Formula & Space group & System & Method & Remark & Result & lab value \\
\hline
ordered In0.5Al0.5N & Cm & neutral In vacancy (V_In), biaxially strained by +1% in the (10-10) plane (ordered-cell indices), supercell of 32 atoms, chemical potentials of the pure elements & MACE-MPA-0 (machine-learned potential) & - & energy of formation 5.01 eV & - \\
ordered W0.5Mo0.5Si2 & - & (100)-oriented slab, ~8 Å thick ({001} of the parent tetragonal lattice), outermost Si replaced by As & r2SCAN meta-GGA & - & WF 4.90 eV & - \\
MoGeSi & I4mm & (100) surface, 11.5 Å film & DFT (PBEsol) & - & WF 4.79 eV & - \\
Cd3SSe2 & Cmc21 & (110) slab, 12.7 Å slab & LAK & - & conduction band minimum below the vacuum level 4.30 eV & - \\
In3P2Sb & Imm2 & (010) slab, 6.4 Å slab & DFT (PBE) & - & IP 4.57 eV & - \\
TaMoS2Se2 & P-6m2 & neutral Ta vacancy (V_Ta), relative to the pure elements, supercell of 24 atoms & PET-OMAD-S (machine-learned potential) & doubtful: it includes the strain energy of another functional's geometry & energy of formation 5.60 eV & - \\
ordered PbS0.75Se0.25 & R-3m & - & HSE06 hybrid DFT & - & calculated electronic band gap 0.73 eV & - \\
ZrSnS4 & P2/m & - & rev-vdW-DF2 & without LO-TO splitting & top zone-centre optical mode 320 cm-1 & - \\
CoAgAl2 & P4/mmm & - & PET-OMat-S (machine-learned potential) & - & bulk modulus B 115 GPa & - \\
CaSnO2 & P4mm & - & DFT (PBEsol) & - & bulk modulus B 34 GPa & - \\
ruthenium(IV) oxide & Pa-3 & - & DFT (PBE) & - & DOS within ~0.4 eV of E_F 0.492 states/eV per atom & - \\
rock-salt titanium nitride & Fm-3m & (001) slab, 18.9 Å slab & vdW-DF-C09 & doubtful: it includes the strain energy of another functional's geometry & surface energy 1.83 J/m^2 & - \\
potassium tetrafluoroaurate & I4/mcm & neutral F vacancy (V_F), 24-atom supercell & HSE06@PBE & doubtful & calculated widest band gap in the vicinity of the Fermi level 2.546 eV & - \\
wurtzite tin carbide & - & - & HSE06@PBE & - & calculated electronic band gap 1.74 eV & - \\
Cd2AsCl & P3m1 & (11-20) slab, 9.0 Å slab & DFT (PBE) & - & surface energy 0.10 J/m^2 & - \\
ordered Hf0.5Ti0.5Si & Pmc21 & (010) slab, 10.3 Å slab & PET-MAD-S 1.6 (machine-learned potential) & - & surface energy 2.48 J/m^2 & - \\
ScSbSe2Te & R3m & - & DFT-LDA & doubtful: it includes the strain energy of another functional's geometry & ΔE_f -0.83 eV atom⁻¹ & - \\
NaBiSSe & R3m & (11-20) slab, 4.1 Å slab & DFT (PBE) & - & surface energy 0.23 J/m^2 & - \\
iron(II) oxide & P42/mmc & - & DFT (PBE) & not the ground state & a-axis length 2.794 Å; lattice parameter c 5.205 Å; mass per unit volume 5.874 g/cm³; average nearest-neighbor distance 1.909 Å; average distance d_avg from Fe to the 4 nearest atoms 1.909 Å & FeO (cubic, Fm-3m): density = 5700 kg/m³ (298 K) \\
O3-type NaCrS2 & R-3m & - & BLYP & - & net magnetic moment μ 0.75 μB per atom & - \\
InGaSbAs & R3m & (11-20) surface, 4.4 Å film & PBE+D3(BJ) & - & IP 4.97 eV & - \\
Pt2SSe2Te & P3m1 & nanosheet, 2-layer stack & PBE+D3(BJ) & doubtful & WF 5.03 eV & - \\
ordered CuIn0.5Al1.5 & Fmm2 & (110) slab, 4.4 Å slab & PW91 & doubtful: it includes the strain energy of another functional's geometry & surface energy 0.98 J/m^2 & - \\
germanium nitride & I-43d & neutral F at an interstitial site (F_i), relative to the pure elements, supercell of 28 atoms & DFT (PBE) & doubtful: it includes the strain energy of another functional's geometry & energy of formation 1.55 eV & - \\